Calculated properties

| compound | symmetry | theory | product of bulk resistivity and electron mean free path [10⁻¹⁶ Ω m²] | best-axis resistivity scaling figure of merit ρ0 × λ [10⁻¹⁶ Ω m²] | resistivity–mean free path product along the least favorable axis [10⁻¹⁶ Ω m²] | current spin polarisation (positive for majority spin) [%] |
|---|---|---|---|---|---|---|
| Ba1 Bi4 K3 O12 | Im-3m, No. 229 | r2SCAN+rVV10 | 55.9 | 55.9 | 55.9 | 0.00 |
| Os1 Si2 | C2/m, No. 12 | PBEsol | 64.8 | 37.5 | 128.6 | 0.00 |
| O6 Sc4 Sr1 | Cmcm, No. 63 | r2SCAN | 23.5 | 16.9 | 102.7 | 0.00 |
| Ca2Lu3Zn2N5 | I4/mmm | r2SCAN | 24.6 | 18.0 | 95.1 | 0.00 |
| L10 CoNi | P4/mmm, No. 123 | r2SCAN | 6.5 | 6.1 | 7.4 | 44 |
| cubic TaC | - | r2SCAN | 7.0 | 7.0 | 7.0 | 0.00 |
| Al6 Co1 Rh1 | P-6m2, No. 187 | r2SCAN | 23.8 | 23.4 | 24.5 | 0.00 |
| Co1 Cu11 In4 S16 | P-4m2, No. 115 | r2SCAN+rVV10 | 21.5 | 20.9 | 21.9 | 33 |